{"formula": "bare amorphous HfO2", "case": "reaction [C2H6N]* + Ru(tmm)(CO)3 → [C2H6N]Ru(tmm)(CO)2* + CO (Ru(tmm)(CO)3 = tricarbonyl(trimethylenemethane)ruthenium) at a full inhibitor layer of (dimethylamino)trimethylsilane (bound by SiMe3(NMe2) → SiC3H9* + C2H6N*; 0.8 per nm²), 1.19 nm² cell", "xc": "ωB97M-V//r²SCAN+rVV10", "remark": "not checked against measurements; one patch of a glass that a learned potential made", "reaction energy from the separated reactants to the adsorbed products [eV]": 0.14, "ΔE_rxn (separated reactants → separated products) [eV]": 0.55}